DFT results

Q: What does rev-vdW-DF2 give for the reaction Ni(CH2CHCH2)* → Ni* + CH2CHCH2* on Ni-terminated δ-Ni2Si(100) (axes b < a < c) (remark: this method missed its lab check; the saddle has no imaginary mode on a rigid slab)?
A: The activation barrier relative to the adsorbed reactant is 0.28 eV.

Task: estimate the optB88-vdW//rev-vdW-DF2 result for the reaction CH3C(O)CHC(CH2)O* → CH2C(O)CHC(CH2)O* + H* on Rh(111) (remark: the same calculation in rev-vdW-DF2 missed its lab check).
Answer: activation barrier relative to the adsorbed reactant 0.39 eV

Q: What does RPBE//rev-vdW-DF2 give for Al(N(CH$_3$)$_2$)I* → Al(N(CH$_3$)$_2$)* + I* on Al-terminated Al$_3$Ta(110)?
A: The activation barrier relative to the adsorbed reactant is 0.65 eV.

Q: What does optB88-vdW//rev-vdW-DF2 give for the reaction Ru(tmm)* → Ru* + tmm* on Ru(10-11) (tmm: trimethylenemethane) (remark: the same calculation in rev-vdW-DF2 missed its lab check; an earlier saddle may be higher)?
A: The activation barrier relative to the adsorbed reactant is 0.25 eV.

Q: What does rev-vdW-DF2 give for CHNH$_2$* dissociation into NH$_2$* and CH* on the Al-terminated θ-CuAl$_2$(001) surface (remark: this method missed its lab check)?
A: The activation barrier relative to the adsorbed reactant is 1.05 eV.

Task: estimate the RPBE//rev-vdW-DF2 result for SiHBr$_2$* → SiHBr* + Br* on the Si-terminated (10$\bar{1}$1) surface of hexagonal MoSi$_2$ (remark: the surface itself rearranges; an earlier saddle may be higher).
Answer: activation barrier relative to the adsorbed reactant 0.19 eV

Task: estimate the rev-vdW-DF2 result for the reaction SiCl2* → SiCl* + Cl* on Ni/Si-terminated NiSi(111) precovered with 3.5 Cl per nm² (1.16 nm² cell) (remark: this method missed its lab check on clean surfaces' barriers; the saddle has no imaginary mode on a rigid slab; the surface itself rearranges; the layer rearranges into a higher form than its reference, and a lower one may exist).
Answer: activation barrier relative to the adsorbed reactant 0.39 eV, E$_a$,rev (from separately adsorbed products) 0.96 eV and transition-state energy relative to that on the clean surface, both referenced to the gas phase 0.59 eV

Q: What does RPBE//rev-vdW-DF2 give for CH$_3$CH* → CH$_3$* + CH* on Si-terminated RhSi(011) (MnP type, lattice parameters b < a < c)?
A: The activation barrier relative to the adsorbed reactant is 2.07 eV.

Q: What does RPBE//rev-vdW-DF2 give for CH$_3$CH(CH$_2$)NCH(a) → CH$_3$CH(CH)NCH(a) + H(a) on CoAl(110)-Al/Co?
A: The activation barrier relative to the adsorbed reactant is 0.71 eV.

Q: What does r2SCAN+rVV10//rev-vdW-DF2 give for CH$_3$NH$_2$* → CH$_2$NH$_2$* + H* on Mo(111) (remark: the same calculation in rev-vdW-DF2 missed its lab check)?
A: The activation barrier relative to the adsorbed reactant is 0.80 eV and the transition-state energy relative to the gas-phase reactant is -0.58 eV.

Q: What does rev-vdW-DF2 give for the dissociation of adsorbed TiI into adsorbed Ti and I atoms on the Si-terminated (021) surface of C49-TiSi$_2$ (lattice constants a < c < b) (remark: this method missed its lab check; the surface itself rearranges)?
A: The activation barrier relative to the adsorbed reactant is 0.76 eV.

Task: estimate the r2SCAN+rVV10//rev-vdW-DF2 result for the reaction HF* → F* + H* on Cu(111) (remark: the same calculation in rev-vdW-DF2 missed its lab check).
Answer: activation barrier relative to the adsorbed reactant 0.77 eV and transition-state energy relative to the gas-phase reactant 0.57 eV

Q: What does rev-vdW-DF2 give for the reaction Al(N(CH3)2)2(dmap)* → Al(N(CH3)2)2* + dmap* on Al/Ni-terminated NiAl(110) (dmap: 1-dimethylamino-2-propoxide) (remark: this method missed its lab check)?
A: The activation barrier relative to the adsorbed reactant is 1.17 eV and the transition-state energy relative to the gas-phase reactant is -1.35 eV.

Task: estimate the rev-vdW-DF2 result for the bond scission of adsorbed SiF$_2$N(CH$_3$)$_2$ that gives N(CH$_3$)$_2$* and SiF$_2$* on the Si-terminated (111) surface of CoSi$_2$ (remark: this method missed its lab check).
Answer: activation barrier relative to the adsorbed reactant 0.93 eV

Task: estimate the RPBE//rev-vdW-DF2 result for surface decomposition of SiCl$_2$OCH$_3$* to SiClOCH$_3$* + Cl* on the Si termination of TaSi$_2$(10$\bar{1}$2) (remark: the surface itself rearranges).
Answer: activation barrier relative to the adsorbed reactant 0.78 eV

Q: What does optB88-vdW//rev-vdW-DF2 give for I transfer from adsorbed Al(N(CH$_3$)$_2$)3I to the Al-terminated Al$_3$Ti(110) surface to leave adsorbed Al(N(CH$_3$)$_2$)3 (remark: the same calculation in rev-vdW-DF2 missed its lab check)?
A: The activation barrier relative to the adsorbed reactant is 0.69 eV.